First-principles data

* the gas-phase dissociation CHF2CF2 → CHF2 + CF2, parent molecule: 1,1,2,2-tetrafluoroethyl radical: PBE0-D3(BJ)//ωB97X-D3(BJ) (remark: not checked against measurements) bond dissociation energy at 0 K 2.50 eV